B20 manganese silicide(001) surface (space group P2₁3, #198), film thickness 4.5 Å by DFT-PBE → net spin moment 1.13 μ_B/atom
GeSiO₄(001) surface (space group P2₁, #4), film thickness 14.3 Å by DFT-PBE → IP 8.07 eV